compound  symmetry  method  formation energy [eV/atom]
Sr2Au3GaSn4  P-4m2, #115  r2SCAN meta-GGA  -0.55
BaPdAuIn2  P4/nmm  r2SCAN meta-GGA  -0.68
C16H17NSi  P21/m  r2SCAN+rVV10  -0.06
Ca3Ga5Al6  Pmmn, #59  r2SCAN meta-GGA  -0.34
C6H7AuN4  P-1, #2  r2SCAN+rVV10  0.04
K3Sc(BO3)2  P-3m1, #164  r2SCAN meta-GGA  -2.67
ZrMn3Ni12  P4/mmm, #123  r2SCAN meta-GGA  -0.23
Sc2Zr  C2/m, #12  r2SCAN meta-GGA  0.01
YRu2Al2B  P4/mmm, #123  r2SCAN meta-GGA  -0.69
MnCo3Al4  P4/mmm, #123  r2SCAN meta-GGA  -0.47
CuV2Te2O10  P-1, #2  r2SCAN meta-GGA  -1.70
TlV5Se8  Cm  r2SCAN meta-GGA  -0.95